Calculated properties

GaP, pair made of gallium-site zinc and phosphorus-site sulfur, q = 0
functional: r2SCAN
Bader charge of P (mean over 3 atoms 2.9 Å from the defect's centre): -0.81 e
Bader charge of Ga (mean over 3 atoms 3.0 Å from the defect's centre): 0.87 e
Bader charge of P (mean over 2 atoms 4.0 Å from the defect's centre): -0.80 e
Bader charge of Ga (mean over 3 atoms 4.8 Å from the defect's centre): 0.80 e
Bader charge of P (mean over 3 atoms 4.9 Å from the defect's centre): -0.80 e

cubic TiN [Fm-3m], cleavage fracture on a (100) plane decorated with P_N substitutional defects, 1 P per 4 primitive 2D cells (2.79 nm⁻²), neutral cell, 2.12 Å interlayer gap at the cut, mixed Ti/N termination on both sides, unseparated crystal containing P
functional: r2SCAN
Bader charge of P: -1.44 e
shortest P-Ti distance: 2.26 Å
expansion normal to the sheet: 0.19 Å